First-principles data

Crystal & Case & Functional & Remark & Result \\
\hline
reaction Ir(Me-amd)(CO)2* → Ir(Me-amd)(CO)* + CO* on Ir(111) precovered with 5.0 C2H5 per nm² & 1.61 nm² cell, Me-amd: N,N'-dimethylacetamidinate & harmonic transition-state theory on rev-vdW-DF2 & this method missed its lab check on clean surfaces' barriers; may be too fast, as any rise to the separated fragments isn't counted & log10 of the forward rate constant in s⁻¹ (200 °C) 10.3; log10 of the forward rate constant in s⁻¹ (300 °C) 10.9; log10 of the forward rate constant in s⁻¹ (400 °C) 11.3; log10 of the reaction probability per collision from the gas (300 °C, if the layer doesn't block it) -0.1 \\
BHN(C(CH₃)(NCH₃))(CH₃)* → Me-amd* + BH* on the Ru(101̄1) surface & Me-amd: N,N'-dimethylacetamidinate & harmonic transition-state theory on rev-vdW-DF2 & this method missed its lab check on barriers & log10 of the forward rate constant in s⁻¹ (200 °C) 2.9; log10 of the forward rate constant in s⁻¹ (300 °C) 4.9; log10 of the forward rate constant in s⁻¹ (400 °C) 6.3; log10 of the backward rate constant in s⁻¹ (300 °C, per site at unit coverages) 3.6 \\
HCHO* → CH₂* + O* step on rhodium(111) carrying 2.5 preadsorbed N,N'-dimethylacetamidinate (Me-amd) ligands per nm² & 1.57 nm² cell, Me-amd: N,N'-dimethylacetamidinate & harmonic transition-state theory on optB88-vdW//rev-vdW-DF2 & the same calculation in rev-vdW-DF2 missed its lab check on clean surfaces' barriers & log10 of the forward rate constant in s⁻¹ (200 °C) 1.5; log10 of the forward rate constant in s⁻¹ (300 °C) 3.6; log10 of the forward rate constant in s⁻¹ (400 °C) 5.0; log10 of the backward rate constant in s⁻¹ (300 °C, per site at unit coverages) 1.7 \\
H atom transfer from adsorbed CH₃CH to the Al-terminated NiAl(100) surface, leaving CH₂CH* & - & harmonic transition-state theory on rev-vdW-DF2 & this method missed its lab check on barriers & log10 of the forward rate constant in s⁻¹ (200 °C) 3.9; log10 of the forward rate constant in s⁻¹ (300 °C) 5.5; log10 of the forward rate constant in s⁻¹ (400 °C) 6.6; log10 of the backward rate constant in s⁻¹ (300 °C, per site at unit coverages) 3.1 \\
reaction AlH3(N(CH3)3)* → AlH3* + N(CH3)3* on Mo(110) precovered with 3.6 N(CH3)2 per nm² & 1.12 nm² cell & harmonic transition-state theory on RPBE//rev-vdW-DF2 & the layer rearranges into a higher form than its reference, and a lower one may exist; it may split as it lands; no saddle, and the path may rise further; may be too fast, as any rise to the separated fragments isn't counted & log10 of the forward rate constant in s⁻¹ (200 °C) 7.3; log10 of the forward rate constant in s⁻¹ (300 °C) 8.6; log10 of the forward rate constant in s⁻¹ (400 °C) 9.5 \\
reaction NiCp(NO)* → Ni(Cp)* + NO* on Ni/Si-terminated NiSi(111) precovered with 7.8 Ni per nm² & 1.16 nm² cell & harmonic transition-state theory on r2SCAN+rVV10//rev-vdW-DF2 & the same calculation in rev-vdW-DF2 missed its lab check on clean surfaces' barriers; may be too fast, as any rise to the separated fragments isn't counted & log10 of the forward rate constant in s⁻¹ (200 °C) 7.0; log10 of the forward rate constant in s⁻¹ (300 °C) 7.9; log10 of the forward rate constant in s⁻¹ (400 °C) 8.6; log10 of the reaction probability per collision from the gas (300 °C) 0.0 \\
reaction TiCpCl3* → TiCl3* + (Cp)* on Si/Ti-terminated C54-TiSi2(131) (axes a < b < c) & - & harmonic transition-state theory on optB88-vdW//rev-vdW-DF2 & the same calculation in rev-vdW-DF2 missed its lab check on barriers; it probably has a faster way to split; DFT didn't follow the whole path & log10 of the forward rate constant in s⁻¹ (200 °C) 1.8; log10 of the forward rate constant in s⁻¹ (300 °C) 3.7; log10 of the forward rate constant in s⁻¹ (400 °C) 5.1; log10 of the backward rate constant in s⁻¹ (300 °C, per site at unit coverages) -10.3; log10 of the reaction probability per collision from the gas (300 °C) 0.0 \\
CoSi₂(110), Co/Si-terminated: cyclo[CH(SiI₃)CHCHCHCH]* → cyclo[CH(SiI₂)CHCHCHCH]* + I* & - & harmonic transition-state theory on RPBE//rev-vdW-DF2 & DFT didn't follow the whole path & log10 of the forward rate constant in s⁻¹ (200 °C) 5.2; log10 of the forward rate constant in s⁻¹ (300 °C) 6.6; log10 of the forward rate constant in s⁻¹ (400 °C) 7.6; log10 of the backward rate constant in s⁻¹ (300 °C, per site at unit coverages) -1.5; log10 of the reaction probability per collision from the gas (300 °C) -15.0 \\